Simulation summary

At the r2SCAN with half a core hole level, an O atom (of a hydroxyl; neighbours Zn at 1.99 Å (which has 4 O), In at 2.18 Å (6 O), Zn at 2.31 Å (5 O); H at 0.978 Å; 0.98 Å from the defect) at interstitial H (charge +1; as a hydroxyl; nearest metals Zn at 2.3 Å, In at 2.5 Å, Zn at 2.6 Å, Ga at 2.6 Å and Zn at 2.8 Å) in am-InGaZnO4 (convolved with a 1 eV broadening function, energies calibrated on the observed peak of ZnO) (remark: not checked against measurements; a learned potential made the glass) shows a σ_peak (O K-edge absorption, 1st of 3 peaks) of 0.88 Mb, a X-ray absorption cross-section σ at the 2nd of 3 O K-edge peaks of 1.36 Mb and an O K-edge XANES intensity at the top of peak 3 of 3 (as a cross section) of 0.61 Mb.